Simulation summary

one absorbed water molecule (undissociated or split into a hydroxyl pair) in an amorphous oxide with cation ratio In:Ga:Zn = 2:1:2, at a site beside a void where it rests at charge 0 as two hydroxyls, with O bonded to Ga at 1.85 Å, Zn at 1.97 Å, and O bonded to Zn at 2.01 Å, In at 2.13 Å
functional: HSE06 (relaxed in HSE06)
remark: a learned potential made the glass; not checked against measurements, and a related check on crystals missed; one site in one model
ΔE(molecule → 2 OH): -0.44 eV